First-principles data

- Nb₂CN [P4/mmm, No. 123]: DFT-PBEsol frequency of the highest optical mode at Γ in the computed cell 602.3 1/cm
- scheelite-type LuVO₄: DFT-PBE E_form -3.02 eV per atom
- monoclinic AlNbO₄ [C2/m, No. 12], (100) face, 5.8 Å thick: DFT-PBE ionisation energy 7.71 eV
- rhombohedral Bi, (112̄0) face, 13.7 Å thick: PW91 (remark: doubtful: it includes the strain energy of another functional's geometry) E_surf 0.39 J m-2; vs measured: Bi (phase not stated): mean surface energy 0.521 J/m² (512 K, in vacuum or argon)
- YN [P6₃/mmc, No. 194], carbon-for-nitrogen substitution, sublattice concentration 1/24: AM05 (remark: doubtful: the moment doesn't fit the electron count, so bands are partly filled on this k-mesh) M_tot per cell 0.750 μB, highest spin magnetic moment among all atomic sites 0.493 μB
- Bi₃AlO₆ [R3, No. 146], tin-for-bismuth substitution (site 3 of 3), sublattice concentration 1/9: PET-OMat-S (machine-learned potential) ΔE_sub -0.15 eV
- Ru2GeSi [P21], Mn substituting for Ru (next to 3 Ge, 6 Ru and 4 Si), 1 in 16: MACE-MPA-0 (machine-learned potential) ΔE_sub 0.09 eV
- ordered Al₀.₂₅Ga₀.₇₅P [P4̄3m, No. 215]: DFT-PBEsol mass density 3.702 g cm⁻³, mean nearest-neighbour distance 2.358 Å, a-axis length 5.446 Å, avg. distance from Ga to its 4 NNs 2.357 Å, avg. distance from Al to its 4 NNs 2.361 Å